Simulation summary

Calculations on an O atom (neighbours Ga at 1.91 Å (which has 4 O), In at 2.05 Å (5 O), In at 2.25 Å (5 O), In at 2.65 Å (6 O)) in InGaZnO4 in a low-density amorphous state at 4.75 g/cm³ (undefected host, quenched structure no. 2, broadening width 1 eV, energies corrected to reproduce the experimental peak in ZnO) with r²SCAN with half a core hole (remark: not checked against measurements; a learned potential made the glass) yield a peak absorption cross section at the oxygen K edge (1st peak out of 3) of 0.88 Mb, an O K-edge absorption cross section at the 2nd of 3 peaks of 0.97 Mb and an O K-edge NEXAFS cross section at the 3rd of 3 maxima of 1.02 Mb. Calculations on an O atom (neighbours Ga at 1.83 Å (which has 4 O), Zn at 2.16 Å (5 O), Zn at 2.18 Å (5 O), In at 2.19 Å (5 O); 3.35 Å from the defect) at an O vacancy (charge +2; the missing O was bonded to 2 In and 2 Zn; nearest metals Zn at 1.7 Å, In at 2.6 Å, Ga at 3.0 Å, Zn at 3.1 Å and Zn at 3.2 Å) in amorphous oxide with a metal composition of In:Ga:Zn = 1:1:2 (1 eV broadening, energies calibrated against the measured ZnO peak) with r²SCAN with a full core hole (remark: not checked against measurements; a learned potential made the glass; includes a lasting rearrangement of the glass) yield a peak absorption cross section at the oxygen K edge (1st peak out of 3) of 1.02 Mb, an O K-edge absorption cross section at the 2nd of 3 peaks of 0.45 Mb and an O K-edge NEXAFS cross section at the 3rd of 3 maxima of 0.44 Mb.